Simulation summary

crystal  space group  case  theory  result
InGa₄Al₂P₇  #160  -  GGA-PBEsol  average volume per atom 21 Å^3/atom
RuPdGe₂Si₂  #166  -  r²SCAN+rVV10  DOS within ~0.2 eV of EF 0.384 states/eV per atom
SiH3BrClF  Pnma  -  rVV10  wavenumber of the lowest-lying optical phonon at the Brillouin zone centre (negative if imaginary) 13.24 cm⁻¹
VCo₄Ga₃  #65  Cmmm ordered phase, 42% dissimilar pairs  PET-OMat-S (machine-learned potential)  G_VRH 63.83 GPa; Young's modulus (Voigt–Reuss–Hill average) 169.9 GPa; highest Γ-point phonon frequency of the simulation cell 299.1 cm⁻¹; energy difference ΔE with respect to the I4/mmm ordered configuration 8.247 meV/atom; Poisson's ratio from the Hill-averaged bulk and shear moduli 0.331; longitudinal sound speed in the polycrystalline material 5.432 km/s